First-principles data

r2SCAN+rVV10 predicts that a single Hf adatom on clean GaN(10-10) (remark: a lower site may have been missed; the adatom is metastable, as it's lower once it enters or rearranges the surface) has an adatom–N bond length (shortest) at the most stable site of 1.99 Å, an adsorption height at the most stable site, measured from the clean surface's topmost atom of 1.42 Å, a Bader charge in the ground-state adsorption site of 1.41 e and an absolute Hirshfeld spin moment of the adatom at its most stable site of 0.75 μ_B.

r2SCAN+rVV10 gives a single Zr adatom on NH-covered TiN(111) (θ_NH = 1 ML, occupying the next N layer's sites) (remark: an idealized termination) a shortest adatom–N bond length at the saddle point of the hop with the lowest activation energy of 1.92 Å, a vertical distance above the clean surface's outermost atom at the saddle of the minimum-barrier hop of 0.31 Å, a Bader partial charge at the lowest-barrier hop's transition state of 2.12 e and a size of the adatom's Hirshfeld spin moment at the activated state of the easiest hop of 0.00 μ_B.